* (101) face of alpha-cristobalite SiO2 carrying 4.9 hydroxyls per square nanometre as single silanols, surface O atom (bonded to Si, and to Cu of the adsorbate; 0.2 Å below the adsorbate-free surface's top heavy atom) beside the adsorbed product of the step O-H* + Cu(hfac)2 → O-Cu(hfac)* + Hhfac, coverage 0.61 per nm²: r2SCAN+rVV10 (remark: the product may have lower forms) bond length O-Si 1.60 Å, bond length O-Cu (to the adsorbate) 1.78 Å